Q: What does r2SCAN+rVV10 give for a single Cu adatom on Cu(111) with Au in a quarter of its top layer (remark: the added element's arrangement is assumed)?
A: The minimum adatom–Cu distance at the TS of the lowest-barrier hop is 2.27 Å, the perpendicular height at the transition state for the most favourable hop, referenced to the clean surface's highest atom is 1.75 Å, the atoms-in-molecules (AIM) charge at the saddle point of the minimum-barrier hop is 0.17 e and the magnitude of the adatom's Hirshfeld magnetic moment (spin only) at the easiest hop's transition state is 0.00 Bohr magnetons.